Computed values

[HSE06 hybrid DFT] Ga3In4Sb7 in #146, neutral Va_Sb defect (site 1 of 3), pure-element reservoirs, 28-atom supercell (remark: doubtful: it includes the strain energy of another functional's geometry): defect formation energy = 3.01 eV
[GAM] As3Ga2In4Sb3 in #6, neutral Sb_As defect (site 3 of 3), pure-element reservoirs, 24-atom supercell (remark: doubtful: it includes the strain energy of another functional's geometry): defect formation energy = 0.41 eV
[GAM] Ge3Mo2Si in #8, neutral Va_Ge defect (next to 5 Ge and 5 Mo), pure-element reservoirs, 36-atom supercell (remark: doubtful: it includes the strain energy of another functional's geometry): defect formation energy = 3.62 eV
[r2SCAN meta-GGA] Ge7Sn in #6, neutral Va_Ge defect (site 11 of 14), supercell size: 32 atoms, chemical potential limit: Ge-rich: defect formation energy = 2.00 eV